DFT-HSE06 run on ordered Cu2Al0.5Ga0.5S3 in No. 8, +2.4% equibiaxial strain in (001) finished: density of states N(E) averaged over approximately E_F ± 0.4 eV = 0.380 states/eV per atom, strain energy = 8.653 meV per atom, mean in-plane stress σ_∥ (positive = tensile) = 3.008 GPa
PET-OMat-S (machine-learned potential) run on CuPt-ordered InSb0.5As0.5 (remark: metallic, and in good metals electrons carry most of the heat; the lattice part leaves out scattering by electrons, so may be too high) finished: frequency of the lowest Γ-point optical mode (negative values denote imaginary frequencies) = 33.38 cm-1, average lattice thermal conductivity at room temperature = 8.857 W m-1 K-1, lattice thermal conductivity perpendicular to the c axis at room temperature = 8.960 W m-1 K-1, κ_L along the c axis at room temperature = 8.650 W m-1 K-1, isotopically pure lattice thermal conductivity κ_pure at room temperature, averaged over x, y and z = 8.884 W m-1 K-1
DFT-PBEsol run on CaRh3GaGe in No. 187 (remark: without LO-TO splitting) finished: maximum zone-center phonon frequency (no LO-TO splitting) = 299 cm-1
DFT-HSE06 run on CsK2TlCl4 in No. 10 finished: calculated direct gap E_g,dir = 5.196 eV